{"formula": "clean m-HfO₂(1̄11)", "case": "Br atom (bonded to 2 Hf of the surface) of reacted SiBr4 (split into Br3Si (on Hf and O) and Br (on Hf)), θ = 0.76 nm⁻²", "xc": "PBEsol ΔSCF on r²SCAN+rVV10 geometries", "remark": "its lab check passed, but had no case like this; other products may be lower", "core-level Br 3d5/2 binding energy (from the vacuum level of the adsorbate-free surface, calibrated to one measured line) [eV]": 73.62}
{"formula": "bare anatase TiO2(101)", "case": "Br atom (bonded to H, and to Ti of the surface) of intact adsorbed HBr, coverage 0.86 per nm²", "xc": "PBEsol ΔSCF on r²SCAN+rVV10 geometries", "remark": "its lab check passed, but had no case like this; at best metastable, as a reacted form is lower", "core-level Br 3d5/2 binding energy (from the vacuum level of the adsorbate-free surface, calibrated to one measured line) [eV]": 76.68}
{"formula": "amorphous InGaZnO₄ surface with OH at an areal density of 6.9 nm⁻²", "case": "Br atom (in Br2HOSn; bonded to Sn; one of 2 alike) of the adsorbed product of the step O-SnBr3* + H2O → O-SnBr2(OH)* + HBr (earlier: SnBr4 binds at O-H and loses Br as HBr), θ = 0.86 nm⁻²", "xc": "PBEsol ΔSCF on r²SCAN+rVV10 geometries", "remark": "its lab check passed, but had no case like this; one small patch, and a learned potential made the glass; the surface is metastable, as it has a lower form; the product may have lower forms", "core-level Br 3d5/2 binding energy (from the vacuum level of the adsorbate-free surface, calibrated to one measured line) [eV]": 73.76}
{"formula": "pristine C54 TiSi₂(001)", "case": "Br atom (bonded to Ti, and to Ti of the surface; Br-Ti 2.52 Å, Br-surface Ti 2.58 Å; one of 2 alike) of intact adsorbed TiBr4, θ = 0.64 nm⁻²", "xc": "PBEsol ΔSCF on r²SCAN+rVV10 geometries", "remark": "its lab check passed, but had no case like this; the thin slab distorts; the surface is metastable, as it has a lower form; partly dissociated, with a bond stretched by over 18%", "core-level Br 3d5/2 binding energy (from the Fermi level, calibrated to one measured line) [eV]": 69.49}